Computed values

Task: estimate the r2SCAN ΔSCF on r2SCAN+rVV10 geometries result for an O atom (in C10H14IrO4; bonded to C and Ir; one of 3 alike) of the adsorbed product of the step O-H* + Ir(acac)3 → O-Ir(acac)2* + Hacac on hydroxylated monoclinic HfO2(-111), with 2.3 terminal OH and 2.3 bridging OH per nm² (coverage 0.76 per nm²) (remark: not checked against measurements; the product may have lower forms).
Answer: core-level O 1s binding-energy shift (relative to O bonded to C and Ir in gaseous Ir(acac)3) 0.29 eV, initial-state part of the O 1s shift (relative to O bonded to C and Ir in gaseous Ir(acac)3) 1.14 eV and final-state (screening) part of the O 1s shift (relative to O bonded to C and Ir in gaseous Ir(acac)3) -0.85 eV

Task: estimate the r2SCAN ΔSCF on HSE06 geometries result for an O atom (bonded to 3 Al at 1.75 to 1.89 Å; 2.7 Å from the defect's centre; 2.6 Å into the amorphous Al2O3 from the interface) at an O vacancy with 2 N in place of 2 O beside it (charge +2; 0.6 Å into the amorphous Al2O3 from the interface) in a stack of a-Al2O3 on a-InGaZnO4 (remark: atoms' shifts narrowly missed their lab check; one small model of the interface; includes a wider rearrangement of the stack; an unsure alignment; atoms move off their sites).
Answer: O 1s BE shift vs. the same atom without the defect 0.33 eV